Q: What does DFT (PBE) give for iridium triantimonide skutterudite (lattice fixed to that of CoSb₃)?
A: The bulk modulus is 150 GPa.
Experiment gives IrSb3 (skutterudite, Im-3) a bulk modulus of 105 GPa (powder, 298 K, Birch fit below 10 GPa, B0' fixed at 6, high-pressure XRD).

Q: What does MACE-MPA-0 (machine-learned potential) give for Ni₆AlSn₂ (P6̄2m, no. 189)?
A: The bulk modulus is 148 GPa.

Task: estimate the DFT (PBEsol) result for Tl₂ClBr (R3̄m, no. 166).
Answer: bulk modulus 22 GPa

Task: estimate the PET-OMat-S (machine-learned potential) result for Sn₂PbSeTe₂ (P3m1, no. 156).
Answer: bulk modulus 29 GPa

Task: estimate the DFT (r2SCAN) result for HfMoN₂ (P6̄m2, no. 187).
Answer: bulk modulus 254 GPa

Task: estimate the DFT (PBE) result for RbKBrI (P4/mmm, no. 123).
Answer: bulk modulus 11 GPa

Q: What does PET-OMat-S (machine-learned potential) give for FeRu₃PtNi₃ (P4̄m2, no. 115)?
A: The bulk modulus is 214 GPa.

Q: What does DFT (PBEsol) give for W (Im-3m)?
A: The bulk modulus is 327 GPa.
Experiment gives it a bulk modulus of 308 GPa (bcc).